With vdW-DF-cx, we obtain for a Zr-on-Nb substitution in TiNbCo4Al2 (space group P-4m2) (substitution level 1/4) a near-Fermi-level density of states (DOS, window half-width ≈ 0.4 eV) of 0.822 states/eV per atom.
With HSE06+D3(BJ), we obtain for a sheet of Hf3VS4Se4 (space group Pm) (2 layers thick) a maximum site-projected spin moment of 1.327 Bohr magnetons.
Calculations on the (010) surface of Nb5Ge (space group Cmmm) (6.8 Å film) with vdW-DF yield a vacuum work function of 4.3 eV.
With DFT-r2SCAN, we obtain for F substituting for O (4-fold site) in RbFeS2O8 (space group P-3) (1 in 24) (remark: not the ground state) an energy of substitution of -0.2 eV.
Calculations on the Ti4InSiC2 (11-20) surface (space group P-6m2) (t_film = 6.1 Å) with DFT-HSE06 yield a theoretical energy band gap of 0.0 eV.
With DFT-r2SCAN, we obtain for Cu5In (space group Cmmm) a unit cell dimension a of 3.833 Å, a unit-cell edge length b of 10.63 Å and a unit-cell parameter c of 3.834 Å.
Calculations on KAgSe (space group P4/nmm) with DFT-PBEsol yield a GH of 14.96 GPa, a VRH Young's modulus of 38.60 GPa, a c11 of 59.37 GPa, a c12 of 11.24 GPa, a c13 of 22.14 GPa and a c33 of 45.70 GPa.
With DFT-r2SCAN, we obtain for the RbSnInCl6 (11-20) surface (space group P312) (t_film = 14.1 Å) a conduction band minimum below the vacuum level of 3.5 eV.